Computed values

With r²SCAN, we obtain for an O atom (neighbours Ga at 1.84 Å (which has 4 O), Ga at 2.01 Å (5 O), In at 2.08 Å (6 O); 2.77 Å from the defect) at an O vacancy (charge +2; the missing O was bonded to 2 In and 1 Ga; nearest metals In at 2.1 Å, In at 2.4 Å, Ga at 2.6 Å, Ga at 3.6 Å and In at 3.7 Å) in amorphous In-Ga mixed oxide with a molar In-to-Ga ratio of 1:1 (remark: such values missed their lab check; a learned potential made the glass; includes a lasting rearrangement of the glass) a C_Q (e²qQ/h) of ¹⁷O of -3.04 MHz and an asymmetry parameter η of the electric field gradient tensor of 0.62.
With HSE, we obtain for N on O's site next to a vacancy of La in hexagonal La2O3 (P-3m1) (in its lowest form at each charge) (remark: not checked against measurements) a relaxation volume in charge state +1 with the Fermi level at the valence band maximum of 4.6 Å³ and a trace of the relaxation volume tensor for q = +1, EF at the CBM of 5.5 Å³.